crystal, system, method, remark, quadrupole coupling C_Q of ¹⁷O [MHz]
amorphous InGaZnO4 with a low mass density of 5.24 g cm⁻³, "O atom (bonded to 2 Ga and 1 Zn at 1.80 to 1.95 Å), defect-free, melt-quenched sample 3", HSE06 on r2SCAN geometries, such values missed their lab check; a learned potential made the glass, 5.28